Simulation summary

* rock salt AlN with Mg on 4.17% of the cation sites and Ti on 4.17% of the cation sites, stress-free, one quasi-random Al44Mg2Ti2N48 cell: r²SCAN+rVV10 effective coordination number of N 6.0, mean bond length of N 2.026 Å
* 5-atom Mo cluster on a θ-TaN(0001) slab whose next N plane is replaced entirely by NH, adsorbed without reacting with the surface: r²SCAN+rVV10 (remark: this method missed its lab check; a much lower form may have been missed; rests on an intact structure that is metastable against reacting with the surface; the program warned about an electronic state; the slab's magnetism may be an artefact; an idealized termination) energy of the heaped or upright form less the flat-lying form -2.88 eV
* diamond cubic Si (Fd-3m), Sn on Si's site next to interstitial H, charge 0, spin 1/2, about C3v symmetry, nucleus: H with 1 Si at 1.56 Å, part of the defect, 4.39 Å from the atom with the most spin: HSE06 hybrid DFT (remark: this charge is never the stable one; sensitive to the k-mesh) net spin on the atom (in its Voronoi cell) 0.083 electrons, net s spin on the atom (in its PAW sphere) 0.043 electrons
* bare Mo(110) following sulfur adsorption, 4.8 × 10¹⁴ cm⁻² S added, 0.84 nm² surface cell: r²SCAN+rVV10 (remark: this method missed its lab check on level shifts) work function 5.11 eV, change in work function from the unmodified surface 0.45 eV
* quartz (SiO2) (P3221), gold-for-silicon substitution (AuSi), charge -2, spin 1/2, about C1 symmetry, nucleus: O with 1 Si at 1.57 Å and 1 Au at 1.97 Å, 1.97 Å from the atom with the most spin, the higher in isotropic coupling's size of 2 such: r²SCAN on HSE06 geometries (remark: in a test radical the isotropic part was over 25% off the all-electron value) isotropic ¹⁷O hyperfine coupling a -13.4 MHz, axial ¹⁷O hyperfine coupling b (A∥ = a + 2b) -9.35 MHz
* gas-phase ion-pair formation e⁻ + MoMe3 → MoMe2⁺ + CH3⁻ + e⁻: CCSD(T)//ωB97X-D3(BJ) (remark: not checked against measurements) thermochemical threshold energy at 0 K 9.92 eV
* Mo at the Ru(0001)/TiN(111) coincidence interface with N-terminated TiN, one solute per 1.01 nm² of interface, lattice-matched at 16:13 surface cells with a 13.9° twist, mismatch strain of 0.3% and 0.3% taken up by TiN: r2SCAN meta-GGA (remark: this method missed its lab check; an idealized interface, with no sites tried inside the TiN) Rice-Wang change in the work of separation per solute atom (negative if embrittling) (solute on the TiN fracture surface) 0.54 eV, change in the work of separation per area (solute on the TiN fracture surface) 0.09 J/m²
* CH4 adsorbed on the Si-terminated HfSi(210) surface (b < c < a): optB88-vdW//rev-vdW-DF2 (remark: the same calculation in rev-vdW-DF2 missed its lab check) adsorption energy (negative if bound) -0.32 eV
* •Si≡O3 defect near the interface of SiO2 on Si-strained Si0.5Ge0.5(001), 3.6 Å into the amorphous SiO2 from interface 2, total charge 0, reaction: Si• + H2 → Si-H + H: HISS (remark: one path at one site in one model; the same calculation in HSE06 missed its lab check) forward barrier 0.48 eV, reverse barrier 0.25 eV, reaction energy (final less initial state) 0.23 eV
* zincblende GaAs, boron-oxygen pair (BGa–OAs), charge -1, atom: B with 1 O at 1.31 Å and 2 As at 2.13 Å, part of the defect: HSE06 ΔSCF on r²SCAN geometries (remark: such values missed their lab check, which had only other elements; one k-point can split like atoms by about 0.3 eV) core-level B 1s binding-energy shift (relative to B on Ga's site at charge 0) 0.39 eV
* Si3 Ti5 (P63/mcm), Ag(i) migration: r2SCAN meta-GGA magnetic moment of Ag (at the transition state) 0.0 μB, relaxation volume (at the transition state) 20.2 Å³, shortest Ag-Ti distance (at the transition state) 2.32 Å, shortest Ag-Si distance (at the transition state) 2.89 Å
* reaction intermediate of In(CH3)3 + AlH3 → InH(CH3)2 + AlH2(CH3) (ligand exchange, gas phase), total spin 0, having both the existing and the new bonds: ωB97X-D3(BJ) entropy at 298 K and 1 bar relative to the separated reactants -159.4 J/(mol K), In-Al distance (additional bond between the two reactants) 2.76 Å, In-Al Mayer bond order (additional bond between the two reactants) 0.22, total Hirshfeld charge on the first reactant's atoms 0.16 e
* clean Ir(111), reaction SiMe3* → SiMe2* + Me* (further dissociation; following SiMe3(NMe2) → SiMe3* + NMe2*; the grafted Si is bonded to one Ir of the surface), 1.02 nm² surface cell: RPBE//r²SCAN+rVV10 (remark: not checked against measurements) reaction energy 0.25 eV, reaction energy (to the product, at the best site found) -0.23 eV
* amorphous InGaZnO4 with a low mass density of 4.75 g cm⁻³, O atom (bonded to 2 In and 1 Ga; 2.64 Å from the defect) at interstitial H (charge -1; as H on metal; nearest metals Zn at 1.7 Å, In at 2.1 Å, Zn at 2.9 Å, In at 2.9 Å and Ga at 3.3 Å): r2SCAN meta-GGA (remark: not checked against measurements; a learned potential made the glass; usually not the lowest form at this charge; without the cell's charged background, about 0.2 eV higher per unit of positive charge; with the core hole its sign may differ) initial-state O 1s binding-energy shift (relative to its element's mean in the defect-free film) 0.12 eV, initial-state O 1s binding-energy shift (relative to the same atom without the defect) -0.32 eV
* the gas-phase ion-pair formation e⁻ + NiCl2(NMe3) → NiCl2⁻ + NMe3⁺ + e⁻: ωB97M-V//ωB97X-D3(BJ) (remark: not checked against measurements) thermochemical threshold energy at 0 K 6.15 eV
* reaction cyclo[C(C(C)2)CHCHC(CH2)CHCH]* → cyclo[C(CC)CHCHC(CH2)CHCH]* + C* on Ru(0001): RPBE//rev-vdW-DF2 activation barrier from the adsorbed reactant 1.11 eV